- Ti4Ir2Co4NiPtAl4 (space group I-42m): N12 (remark: doubtful: the average over energy may be far from the value at the Fermi level itself, and can even change the other way) density of states within about 0.4 eV of the Fermi energy 0.661 states/eV per atom